Calculated properties

- RaSrCaFeSe6 (F-43m): HSE06 near-Fermi-level density of states (DOS, window half-width ≈ 0.2 eV) 0.470 states/eV per atom, spin polarization near the Fermi level 15.64 %, maximum spin magnetic moment on a single atom 3.539 Bohr magnetons
- TiSSe (I2$_{1}$2$_{1}$2$_{1}$): PBEsol hole effective mass m$_{h}$* harmonically averaged over directions 0.770 m_e